{"compound": "Ar diffusion along the Σ11 (113)[1-10] symmetric tilt grain boundary in fcc Rh", "method": "RPBE", "remark": "the same calculation in r2SCAN missed its lab check", "E_a along [1-10], with any defect formation energy included [eV]": 2.35, "E_a along [33-2], with any defect formation energy included [eV]": 2.76, "activation energy in the easiest direction minus the bulk value [eV]": -0.20, "ΔQ + E_seg for the direction of lowest activation energy, with ΔQ = Q_gb − Q_bulk [eV]": -1.26}
{"compound": "Ta diffusion in bulk bcc Mo", "method": "DFT (PBEsol)", "remark": "the same calculation in r2SCAN missed its lab check", "activation energy for diffusion (including any defect formation energy) [eV]": 4.29}
{"compound": "Mo diffusion along the Σ13 (31-40)[0001] symmetric tilt grain boundary in hcp Ru", "method": "DFT (PBEsol)", "remark": "the same calculation in r2SCAN missed its lab check", "E_a along [0001], with any defect formation energy included [eV]": 3.27, "E_a along [5-720], with any defect formation energy included [eV]": 3.29, "activation energy in the easiest direction minus the bulk value [eV]": -2.28, "ΔQ + E_seg for the direction of lowest activation energy, with ΔQ = Q_gb − Q_bulk [eV]": -2.72}
{"compound": "Al GB diffusion, Σ5 (001) twist boundary in fcc Cu", "method": "RPBE", "remark": "the same calculation in r2SCAN missed its lab check; may depend on the cell's width", "E_a along [-130], with any defect formation energy included [eV]": 0.76, "activation energy in the easiest direction minus the bulk value [eV]": -0.87, "ΔQ + E_seg for the direction of lowest activation energy, with ΔQ = Q_gb − Q_bulk [eV]": -0.92}